the study of a defect (r²SCAN+rVV10, against HSE06's band edges) predicts that O at an interstitial site in Al1 In2 Sb3 (space group I-4m2, #119) has a ΔHf of the defect at EF = E_VBM + Eg/2 in its most favorable growth limit of 2.90 eV and a midgap interstitial formation energy E_form relative to the elemental phase of -2.39 eV.